{"compound": "AlN(0001) with three NH2 and one NH3 per four surface Al atoms", "system": "reaction N-H* + RuCpEt(CO)2 → N-Ru(C5H5)(CO)2* + C2H6 (RuCpEt(CO)2 = dicarbonyl(cyclopentadienyl)(ethyl)ruthenium), 1.00 nm² cell, gas at 10 Pa", "method": "transition-state theory on r2SCAN+rVV10", "remark": "this method missed its lab check on sticking probabilities; a lower path may exist; the polar slab has an unscreened field; with estimated vibrations", "log10 of the prefactor of the reaction from the adsorbed state in s⁻¹ (250 °C)": 13.8, "log10 of the rate constant of the reaction from the adsorbed state in s⁻¹ (250 °C)": -13.1}
{"compound": "ZrN", "space_group": "Fm-3m", "system": "free-standing 0.69 nm thick (100) film, 3 atomic layers", "method": "PBEsol + non-self-consistent spin-orbit coupling on rescaled r2SCAN geometries", "density of states at the Fermi level [states/(eV atom)]": 0.342}
{"compound": "gaseous RuCl4", "method": "ωB97M-V//PBE0-D3(BJ)", "remark": "a ground state's spin is unsure", "energy of the quintet relative to the singlet [kJ/mol]": 29.4, "energy of the triplet relative to the singlet [kJ/mol]": 32.6}
{"compound": "2H-WSe2", "system": "B-on-Se substitution (B(Se))", "method": "HSE06", "zero phonon line (electron capture at charge 0) [eV]": 1.27, "relaxation energy (electron capture at charge 0) [eV]": 0.09, "mean phonon energy (electron capture at charge 0) [meV]": 48, "lower bound on the Huang Rhys factor (electron capture at charge 0)": 2.0, "classical barrier to nonradiative capture (electron capture at charge 0) [eV]": 3.67, "emission peak if radiative (electron capture at charge 0) [eV]": 1.18}
{"compound": "H-terminated Si0.5Ge0.5(100)-(2×1) (one H per dimer atom)", "system": "Cl atom (in Cl3Ge; bonded to Ge; one of 3 alike) of reacted GeCl4 (split into Cl3Ge (on Ge) and Cl (on Si)), coverage 0.82 per nm²", "method": "r2SCAN ΔSCF on r2SCAN+rVV10 geometries", "remark": "its lab check passed, but had no case like this; one random arrangement of the alloy; other products may be lower", "core-level Cl 2p3/2 binding energy (from the vacuum level of the adsorbate-free surface, calibrated to one measured line) [eV]": 203.60}
{"compound": "gaseous FeCpMe(CO)⁺", "system": "quartet, cation of: carbonyl(cyclopentadienyl)(methyl)iron", "method": "ωB97X-D3(BJ)", "remark": "a ground state's spin is unsure", "Hirshfeld charge on the Fe atom [e]": 0.37, "Hirshfeld charge on the cyclopentadienyl ligand [e]": 0.36, "Hirshfeld charge on the methyl ligand [e]": 0.02, "Hirshfeld charge on the carbonyl ligand [e]": 0.25, "Hirshfeld spin population on the Fe atom": 2.90, "Hirshfeld spin population on the cyclopentadienyl ligand": 0.11}
{"compound": "θ-TaN(0001), with a full layer of NH in the places of the next N", "system": "reaction N-H* + HfCl4 → N-HfCl3* + HCl, 0.89 nm² cell, gas at 10 Pa", "method": "transition-state theory on rev-vdW-DF2//r2SCAN+rVV10", "remark": "not checked against measurements; its electronic state is in doubt", "Arrhenius activation energy of desorption of the gaseous product (250 °C) [eV]": 0.32, "log10 of the rate constant of desorption of the gaseous product in s⁻¹ (250 °C)": 11.2}
{"compound": "amorphous In-Ga-Zn oxide (In:Ga:Zn = 3:1:2)", "system": "H that isn't a hydroxyl's at interstitial H (charge 0; with a neutral H atom or a hole on O)", "method": "r2SCAN", "remark": "a learned potential made the glass; such forms are almost never the stable ones; most sites ionize in HSE06", "isotropic ¹H hyperfine coupling (mean over 9 sites) [MHz]": 788, "isotropic ¹H hyperfine coupling (lowest of 9 sites) [MHz]": 326, "isotropic ¹H hyperfine coupling (highest of 9 sites) [MHz]": 1289, "scatter (1σ) of the isotropic ¹H hyperfine coupling (over 9 sites) [MHz]": 310, "isotropic ¹H hyperfine coupling (mean over the 3 sites where it's bonded to 1 In and 1 Zn) [MHz]": 683, "isotropic ¹H hyperfine coupling (mean over the 3 sites where it's bonded to 2 Zn) [MHz]": 661}